Relaxed structures from a DFT study of the ligand transfer F* + AlCl2(CH3) → Cl* + AlFCl(CH3), which hands Cl to a top Hf atom (originally bonded to 5 F and 1 O) on amorphous HfO2 with 6.7 F per nm²

They can include metastable forms and reference structures, such as a clean host or a free molecule. Learned potentials proposed many of the starting structures, and made any amorphous part.

A slab (AlCCl2F8H9Hf28O55), relaxed in r2SCAN+rVV10 with the first 49 atoms held:
104
Lattice="11.0452 0 0 -0.3012 10.8186 0 0 0 32.5" pbc="T T F"
H 3.936 6.808 6
O 4.147 7.473 6.655
H 0.503 1.544 7.021
H 2.618 3.776 7.005
O 1.034 0.885 7.479
O 1.971 3.436 7.627
H 6.892 8.544 7.691
O 1.544 9.102 7.869
O 9.528 8.735 8.066
Hf 3.057 7.979 8.209
H 4.377 10.627 8.22
O 2.018 6.307 8.3
O 4.565 9.685 8.312
O 6.901 8.257 8.61
Hf -0.088 9.996 8.559
O 10.165 4.413 8.75
Hf 2.333 1.742 8.914
O 4.261 1.958 8.916
Hf 1.026 4.792 8.981
H 6.879 6.044 8.958
O 9.872 0.572 9.287
O 6.962 5.309 9.578
O 7.571 2.533 9.751
Hf 8.725 8.243 9.782
O 1.72 0.124 9.932
Hf 5.617 9.168 10.042
O 1.548 3.061 10.13
Hf 8.717 4.309 10.109
O 3.958 7.954 10.117
Hf 5.618 2.347 10.356
O 9.403 6.454 10.389
O 10.53 9.066 10.431
O 5.564 0.263 10.567
Hf 8.797 1.012 10.78
O 7.66 9.826 10.836
O 0.983 5.385 10.872
O 5.046 4.194 10.951
O 6.887 7.56 10.973
O 9.74 2.813 11.216
Hf 6.206 5.764 11.69
O 1.466 8.172 11.661
Hf 0.733 10.249 11.7
Hf -0.152 6.857 11.828
Hf 0.517 3.438 11.92
O 7.726 4.499 11.956
O 4.279 2.079 12.061
O 6.846 1.814 12.203
Hf 3.387 7.977 12.179
O 5.192 9.052 12.168
O 9.956 0.178 12.253
O 0.983 1.498 12.345
O 4.184 6.136 12.368
Hf 5.153 0.307 12.647
O 10.3 5.049 12.599
O 2.783 10.203 12.58
Hf 7.395 8.704 12.742
Hf 4.062 3.946 12.843
O 9.406 8.118 12.817
O 2.073 4.088 13.191
O 6.852 6.834 13.385
O 6.714 10.468 13.495
Hf 7.424 3.173 13.6
O 5.793 4.354 13.661
O 0.419 9.905 13.724
O 0.401 6.867 13.934
Hf 10.735 1.057 13.985
O -0.058 3.154 14.2
O 2.979 8.112 14.233
O 8.811 1.75 14.32
O 4.485 0.113 14.566
Hf 10.298 5.159 14.584
O 3.771 2.715 14.72
O 8.33 4.738 14.706
Hf 10.145 8.604 14.779
Hf 2.23 10.11 14.753
O 7.852 8.684 14.91
O 1.505 1.207 15.027
O 6.476 1.916 15.053
Hf 1.869 3.299 15.089
Hf 7.828 0.171 15.175
Hf 7.459 6.58 15.236
O 3.356 5.283 15.413
Hf 1.94 6.842 15.407
O 9.54 10.505 15.361
O 9.46 6.823 15.616
O 0.846 5.021 15.821
F 5.481 7.132 15.791
O 0.959 8.632 15.847
Hf 4.781 1.538 15.977
F 3.272 0.044 16.594
F 6.457 0.06 16.687
F 6.705 5.306 16.665
F 4.99 3.566 16.831
Hf 4.622 5.6 16.949
F 2.198 2.782 17.151
F 3.031 7.05 17.153
F 3.367 4.641 18.427
Cl 4.491 1.595 18.749
Al 2.828 3.026 18.768
Cl 5.434 6.722 18.932
H 1.038 1.931 20.174
C 1.578 2.88 20.211
H 0.842 3.686 20.187
H 2.078 2.925 21.181
